Simulation summary

[r²SCAN] Pt7In (Fm-3m): energy of formation = -0.21 eV/atom
[r²SCAN] Rh3Ge5 (P21/c): density = 8.56 g/cm³, energy above competing phases = 59 meV/atom, cohesive energy = 4.82 eV/atom
[Boltzmann equation in r²SCAN, with Be's mass set to 24.3] CuBe2GaSe4 (I-42m), temperature: 300, mass of: Be, mass: 24.3: mean lattice thermal conductivity at 300 K by the Boltzmann equation in r2SCAN, with one element's mass changed = 15.13 W/(m K), lattice thermal conductivity in its best direction at 300 K by the Boltzmann equation in r2SCAN, with one element's mass changed = 16.01 W/(m K), lattice thermal conductivity in its worst direction at 300 K by the Boltzmann equation in r2SCAN, with one element's mass changed = 13.37 W/(m K), ratio of the best direction's lattice thermal conductivity to the worst's at 300 K by the Boltzmann equation in r2SCAN, with one element's mass changed = 1.20, mean lattice thermal conductivity with one isotope of each element at 300 K by the Boltzmann equation in r2SCAN, with one element's mass changed = 15.63 W/(m K), mean width of the phonons, as a share of their frequency, at 300 K by the Boltzmann equation in r2SCAN, with one element's mass changed = 0.80 %
[r²SCAN] Zr2RuGa3 (20-1) (Cm): surface energy = 1.37 J/m2
[r²SCAN+rVV10] cubic Rb3Bi (Fm-3m): calculated band gap = 0.60 eV
[r²SCANh] KCu5V3O13 (P-1): band gap by r2SCANh = 2.41 eV, excess of the least direct gap over the band gap by r2SCANh = 0.03 eV
[r²SCAN, of the electrons alone, at long wavelengths] Ba2YBiO6 (R-3): birefringence = 0.016, refractive index = 2.088
[Boltzmann equation in PET-OMat, on a structure that the potential relaxed and DFT didn't] Ti6O11 (P-1), temperature: 300: share of the lattice thermal conductivity that is tunnelling between modes at 300 K by the Boltzmann equation in a learned potential = 34.09 %, share of the heat-carrying phonons' scattering that is by four-phonon collisions at 300 K by the Boltzmann equation in a learned potential = 9.5 %, free path beyond which half of the heat is carried at 300 K by the Boltzmann equation in a learned potential = 15.5 nm, lattice thermal conductivity along a at 300 K by the Boltzmann equation in a learned potential = 2.73 W/(m K), lattice thermal conductivity along b at 300 K by the Boltzmann equation in a learned potential = 3.11 W/(m K), lattice thermal conductivity along c at 300 K by the Boltzmann equation in a learned potential = 2.37 W/(m K)